Computed values

Q: What does PBEsol give for ordered Ge0.25Si0.75O2 (C2/m, No. 12) (-1% biaxial strain in the (100) plane)?
A: The harmonic mean of the directional hole effective masses is 1.267 m_0, the strain energy per atom is 2.916 meV per atom and the average of the two in-plane principal stresses (tension taken as positive) is -5.283 GPa.

Task: estimate the PBEsol result for In3GaP3Sb (Pm) (-0.5% uniaxial strain along [010]).
Answer: strain energy per atom 0.193 meV per atom and uniaxial stress (+ tensile, − compressive) -0.425 GPa

Task: estimate the PBEsol result for ordered AlP0.5As0.5 (R3m, No. 160) (-1.2% biaxial strain in the (11-20) plane).
Answer: static k value 10.9

Task: estimate the optB88-vdW result for TiTaAl6 (C2/m).
Answer: density of states N(E) averaged over approximately EF ± 0.2 eV 0.314 states/eV per atom